Simulation summary

With hybrid DFT (HSE06), we obtain for the point defect V<sub>Zr</sub><sup>0</sup> (5-fold site) in Zr<sub>2</sub>N<sub>2</sub>O [#12] (simulation box of 30 atoms) a calculated gap between filled and empty levels of 1.342 eV, a net spin moment of the cell of 2 μB and a largest spin moment on one atom of 0.470 μB.

Calculations on Ba<sub>3</sub>MoO<sub>6</sub> [#148] with WC yield a calculated band gap of 2.45 eV.

With DFT (PBEsol), we obtain for the (110) surface of TiCoNiZn [F-43m] (6.1 Å film) a work function of 4.58 eV.

With PBEsol+D3, we obtain for a neutral Rb vacancy in RbKSb2S4 [C2] (32-atom cell, from the pure elements) (remark: doubtful: it includes the strain energy of another functional's geometry) a defect formation energy of 4.06 eV.

Calculations on the point defect Sb<sub>In</sub><sup>0</sup> (next to 4 Sb) in In<sub>3</sub>Al<sub>3</sub>PSb<sub>5</sub> [#156] (simulation box of 36 atoms) with DFT (r2SCAN) yield a mean outward shift of the defect site's first shell of neighbours of 0.140 Å and a largest shift of a host atom of 0.283 Å.

With PBEsol+DMFT, we obtain for the (100) facet of BaRhPdSb<sub>2</sub> [#129] (slab thickness = 7.0 Å) a largest lasting moment of a d shell in the paramagnet of 0.081 μB, a largest instantaneous moment of a d shell of 1.159 μB and a mass enhancement of the quasiparticles of 1.051.

With DFT (PBEsol), we obtain for the point defect V<sub>Al</sub><sup>0</sup> in Ti<sub>2</sub>ZnAl [#123] (supercell size: 32 atoms, reference: pure elements) a defect formation energy of 3.00 eV.

Calculations on the point defect Nb<sub>Ta</sub> in TaSiC<sub>2</sub> [#115] (1 of 8 replaced) with DFT-LDA (remark: doubtful: it includes the strain energy of another functional's geometry) yield a substitution energy of 0.29 eV.

With DFT (PBEsol), we obtain for a film, in (001) orientation, of Sc<sub>2</sub>Ti<sub>2</sub>CBi<sub>2</sub> (ca. 15 Å thick, in the ordered crystal's own setting, outermost Sc sites occupied by La) a work function of 2.26 eV.

Calculations on Bi substituting for Zn (site 3 of 5) in Cd3Zn5S5Se3 [Pm] (1 in 10) with DFT-LDA (remark: doubtful: the moment doesn't fit the electron count, so bands are partly filled on this k-mesh) yield a net spin moment of the cell of 0.704 μB and a largest spin moment on one atom of 0.481 μB.

With LAK, we obtain for InGa<sub>3</sub>ScAlN<sub>6</sub> [#146] (remark: doubtful: it includes the strain energy of another functional's geometry) an energy of mixing from InGa3Al2N6 and InGa3Sc2N6 in the R3 structure of -0.684 meV/atom.

Calculations on the (100) facet of Sc<sub>2</sub>ZnAl<sub>2</sub> [#127] (slab thickness = 13.1 Å) with HSE12s yield a work function of 3.52 eV.

With SevenNet-l3i5 (machine-learned potential), we obtain for Ba<sub>2</sub>Mg<sub>6</sub>SiGe<sub>2</sub> [#38] an energy of formation of -0.30 eV/atom.

Calculations on the (110) facet of BaCaZn [#129] (slab thickness = 5.4 Å) with BEEF-vdW yield a density of states within about 0.2 eV of the Fermi level of 1.203 states/eV per atom.

Calculations on CrIr3 [Pm-3m] with PBEsol+DMFT yield a largest lasting moment of a d shell in the paramagnet of 1.000 μB and a largest instantaneous moment of a d shell of 2.250 μB.

Calculations on the (11-20) facet of YScCu<sub>2</sub>O<sub>4</sub> [#164] (slab thickness = 6.7 Å) with r²SCAN+rVV10 yield a calculated band gap of 2.43 eV.

Calculations on the point defect Ga<sub>Au</sub> in PdAuO<sub>2</sub> [#194] (1 of 8 replaced) with hybrid DFT (HSE06) yield a density of states within about 0.4 eV of the Fermi level of 0.392 states/eV per atom.

Calculations on Rh<sub>4</sub>Ni<sub>3</sub>PtGe<sub>4</sub> [#215] with DFT (PBEsol) yield a density of states within about 0.4 eV of the Fermi level of 0.461 states/eV per atom, a shear modulus (Hill average) of 58.76 GPa, a Young's modulus (Hill average) of 160.1 GPa, a highest zone-centre vibration of the computed cell of 299.5 cm⁻¹, an energy of mixing from RhPtGe and RhNiGe in the F-43m structure of 10.62 meV/atom and a Poisson's ratio (Hill average) of 0.362.

Calculations on YSc2Al3N6 [P2/m] with DFT (PBEsol) yield a mean distance from Sc to its 6 nearest neighbours of 2.191 Å and a mean distance from Al to its 6 nearest neighbours of 2.218 Å.

Calculations on the (110) facet of Mn<sub>3</sub>Fe<sub>4</sub>Co<sub>2</sub>Ni [#47] (slab thickness = 4.0 Å) with hybrid DFT (HSE06) yield a calculated band gap of 0.00 eV.

With DFT (PBEsol), we obtain for a film, in (001) orientation, of Pd<sub>3</sub>AuSn (ca. 9 Å thick, in the ordered crystal's own setting, outermost Sn sites occupied by Sb) a work function of 4.97 eV.

Calculations on a neutral K-on-In antisite in K2NaInAs2 [C2/c] (24-atom cell) with DFT-LDA (remark: doubtful: the moment doesn't fit the electron count, so bands are partly filled on this k-mesh) yield a net spin moment of the cell of 1.142 μB and a largest spin moment on one atom of 0.121 μB.

With r²SCAN+SOC, we obtain for the (100) facet of Bi<sub>2</sub>CuO<sub>4</sub> (copper bismuth oxide) [#139] (slab thickness = 3.9 Å) a calculated band gap of 0.00 eV. As measured, bulk Bi2CuO4 (P4/ncc) has a band gap of 1.48 eV.

Calculations on the (110) facet of Ba<sub>4</sub>CaAg [#123] (slab thickness = 11.6 Å) with DFT (PBEsol) yield a work function of 2.38 eV.

Calculations on the (010) surface of Ni3AgSn3 [Cm] (4.1 Å film) with WC yield a work function of 4.33 eV.

With DFT (r2SCAN), we obtain for the (010) facet of La<sub>2</sub>ZnPtO<sub>6</sub> [#14] (slab thickness = 11.4 Å) a surface energy of 1.48 J/m2.

With vdW-DF3-opt2, we obtain for the (001) facet of Hf<sub>4</sub>TiN<sub>5</sub> [#87] (slab thickness = 8.9 Å) a work function of 2.80 eV.

Calculations on a (001) film of HfTaSi (about 7 Å thick (on the ordered crystal's own axes), with Zr for the outermost Hf) with TM yield a work function of 3.10 eV.

Calculations on the point defect He<sub>i</sub><sup>0</sup> in Hf<sub>4</sub>SiN<sub>3</sub> [#194] (supercell size: 64 atoms, reference: pure elements) with SCAN (remark: doubtful: it includes the strain energy of another functional's geometry) yield a defect formation energy of 2.98 eV.

With DFT (r2SCAN), we obtain for Ti<sub>2</sub>MoRh<sub>9</sub> [#123] a lattice constant a of 3.822 Å and a lattice constant c of 11.48 Å.

With r²SCAN+D3(BJ), we obtain for a nanosheet of Ti<sub>2</sub>TeSe<sub>6</sub> [#12] (3-layer-thick film) an electron affinity of 5.28 eV.

With DFT (PBEsol), we obtain for Sc<sub>4</sub>MnCu<sub>3</sub> [#47] a density of states within about 0.4 eV of the Fermi level of 0.993 states/eV per atom, a spin polarisation near the Fermi level of -27.44 % and a largest spin moment on one atom of 1.516 μB.